{"formula": "wurtzite magnesium selenide", "case": "Ca_Mg, sublattice concentration 1/18", "xc": "GAM", "substitution energy [eV]": -1.07}
{"formula": "Pt6Pd2Cu", "sg": "P-6m2", "xc": "r2SCAN+D3(BJ)+SOC", "mean density of states in a window of roughly ±0.4 eV centred on EF [states/eV per atom]": 1.137}
{"formula": "Fr2Ni3Te4(110) surface", "sg": "Fmmm", "case": "t_film = 11.4 Å", "xc": "r2SCAN+rVV10", "γ_surf [J/m²]": 0.70}
{"formula": "Ti2Pd2Sn(0001) surface", "sg": "R-3m", "case": "t_film = 14.2 Å", "xc": "r2SCAN", "work function [eV]": 3.76}
{"formula": "Ga5AlN3P3", "sg": "Cm", "case": "neutral V_P (site 1 of 3), calculated in a cell of 36 atoms", "xc": "BEEF-vdW", "theoretical HOMO-LUMO gap [eV]": 0.000}
{"formula": "HfTi9Ge6", "sg": "P312", "case": "neutral Hf_Ti (site 1 of 4), calculated in a cell of 32 atoms", "xc": "PBEsol", "mean density of states in a window of roughly ±0.4 eV centred on EF [states/eV per atom]": 0.727}
{"formula": "MgCd2Hg4Te7", "sg": "Cm", "case": "Se_Te (next to 3 Cd and 1 Hg), sublattice concentration 1/21", "xc": "AM05", "remark": "doubtful: it includes the strain energy of another functional's geometry", "substitution energy [eV]": -0.35}
{"formula": "TiNiP(001) surface", "sg": "Pnma", "case": "t_film = 3.4 Å", "xc": "PBEsol", "γ_surf [J/m²]": 2.44}
{"formula": "CdHg2Zn2Se5(100) surface", "sg": "I-4m2", "case": "t_film = 8.3 Å", "xc": "HISS", "theoretical band gap Eg [eV]": 2.05}
{"formula": "Zr2Ta2WC5", "sg": "Cm", "case": "neutral Zr vacancy (site 1 of 2), 30-atom cell", "xc": "r2SCAN", "mean density of states in a window of roughly ±0.4 eV centred on EF [states/eV per atom]": 0.222}
{"formula": "Hf2VZn(110) surface", "sg": "P4/mmm", "case": "t_film = 16.2 Å", "xc": "HSE06", "mean density of states in a window of roughly ±0.2 eV centred on EF [states/eV per atom]": 0.482, "spin polarization ratio near the Fermi energy [%]": -22.30, "highest spin magnetic moment among all atomic sites [μB]": 2.379}
{"formula": "stannite Cu2ZnGeTe4", "case": "Ta_Cu, sublattice concentration 1/8", "xc": "LDA", "theoretical HOMO-LUMO gap [eV]": 0.000}